Calculated properties

When a Zn atom (bonded to 4 O at 1.89 to 2.03 Å) in non-crystalline Ga-Zn oxide of metal composition Ga:Zn = 1:2 (defect-free, quenched sample 4) is calculated with HSE06 on r2SCAN geometries (remark: such values missed their lab check; a learned potential made the glass), the ⁶⁷Zn C_Q is -23.2 MHz.